Calculated properties

formula	symmetry	theory	bulk modulus [GPa]	experiment
orthorhombic perovskite ScAlO3	-	r2SCAN meta-GGA	229	bulk modulus 218 GPa (GdFeO3-type perovskite, isothermal, from high-pressure compression)
Ti3C2N	P-3m1	r2SCAN meta-GGA	274	-
Ce2CO	I4_1/amd	r2SCAN meta-GGA	103	-
Zn2PbSiAs4	I-4	r2SCAN meta-GGA	64	-
In6Si2O7	P-3	r2SCAN meta-GGA	27	-
Sc3AsTe2	C2/c	r2SCAN meta-GGA	72	-
CdZn2Se3	Cc	r2SCAN meta-GGA	60	-
RbEr2Cu3S5	Cmcm	r2SCAN meta-GGA	62	-
YFe5B2	P4/mmm	r2SCAN meta-GGA	132	-
Ir3Zn	Imm2	r2SCAN meta-GGA	300	-
Bi6SeO12	R-3	r2SCAN meta-GGA	77	-
TiMoN2	P6_3/mmc	r2SCAN meta-GGA	323	-
BiGa2Al(BO3)4	C2	r2SCAN meta-GGA	194	-
Cu2WO5	C2/m	r2SCAN meta-GGA	65	-
ScZrOsIr	F-43m	r2SCAN meta-GGA	199	-
ZrW2O8	C2/c	r2SCAN+rVV10	112	ZrW2O8 (cubic, P213): bulk modulus 72.5 GPa